DFT results

- Pt4Ni4Ga (space group I4/mmm, tetragonal), (100) face, film thickness 7.8 Å: PET-OMat-S (machine-learned potential) surface energy 2.2 J/m²
- SrMg3La2 (space group P4/mmm, tetragonal), (110) face, film thickness 11.3 Å: MACE-MPA-0 (machine-learned potential) surface energy 0.6 J/m²